Si substituting for Mo at the Σ3 (111)[1-10] symmetric tilt grain boundary in bcc Mo (one Si atom per 0.17 nm² of boundary, pulled along its normal at 0 K with the lateral lattice held, 30-site bicrystal 4.5 Å across at its narrowest with boundaries 14 Å apart, strain counted from the clean bicrystal's length) was studied in DFT-r2SCAN (remark: not fully relaxed), where its radius of the largest empty sphere between nuclei at 15% strain equals 2.8 Å and its largest lateral slip between neighbouring atoms (at 15% strain) equals 0.4 Å.
Within DFT-r2SCAN, the Σ3 (111)[1-10] symmetric tilt grain boundary in CsCl-type IrAl (pulled along its normal at 0 K with the lateral lattice held, 32-site bicrystal 4.2 Å across at its narrowest with boundaries 14 Å apart, 450 eV cutoff, strain counted from the clean bicrystal's length) (remark: not fully relaxed) is found to have a radius of the largest empty sphere between nuclei at 18% strain of 2.8 Å and a largest lateral slip between neighbouring atoms (at 18% strain) of 1.3 Å.
Within DFT-r2SCAN, the Σ5 (210)[001] symmetric tilt grain boundary in fcc Ir (pulled along its normal at 0 K with the lateral lattice held, 30-site bicrystal 3.9 Å across at its narrowest with boundaries 13 Å apart, 450 eV cutoff, strain counted from the clean bicrystal's length) (remark: not fully relaxed) is found to have a radius of the largest empty sphere between nuclei at 9% strain of 2.6 Å and a largest lateral slip between neighbouring atoms (at 9% strain) of 1.9 Å.
Ga substituting for Al at the Σ5 (210)[001] symmetric tilt grain boundary in fcc Al (one Ga atom per 0.18 nm² of boundary, pulled along its normal at 0 K with the lateral lattice held, 32-site bicrystal 4.0 Å across at its narrowest with boundaries 15 Å apart, strain counted from the clean bicrystal's length) was studied in DFT-r2SCAN (remark: not fully relaxed), where its radius of the largest empty sphere between nuclei at 15% strain equals 3.2 Å and its largest lateral slip between neighbouring atoms (at 15% strain) equals 2.8 Å.
an interstitial B segregant at a Σ9 symmetric tilt grain boundary in BCC W (boundary plane (114), tilt axis [1-10]) (one B atom per 0.21 nm² of boundary, pulled along its normal at 0 K with the lateral lattice held, 34-site bicrystal 4.5 Å across at its narrowest with boundaries 13 Å apart, strain counted from the clean bicrystal's length) was studied in DFT-r2SCAN (remark: not fully relaxed), where its radius of the largest empty sphere between nuclei at 21% strain equals 3.3 Å and its largest lateral slip between neighbouring atoms (at 21% strain) equals 0.6 Å.